Calculations on a surface Ru atom (bonded to 9 Ru, and to Cl of the adsorbate; 1.2 Å below the adsorbate-free surface's top heavy atom; one of 2 alike) beside reacted SiH2Cl2 (split into ClHSi (on O and Ru), H (on Ru) and Cl (on Ru)) on 0.25 ML O(hcp)/Ru(0001)-(2×2) (coverage 0.99 per nm²) with PBEsol ΔSCF on r²SCAN+rVV10 geometries (remark: its lab check passed, but had no case like this; other products may be lower) yield a binding energy of the Ru 3d5/2 photoemission line (zero at the Fermi level, calibrated using one measured line) of 279.73 eV and an EB(Ru 3d5/2) − EB(substrate Ru 3d5/2) of -0.26 eV.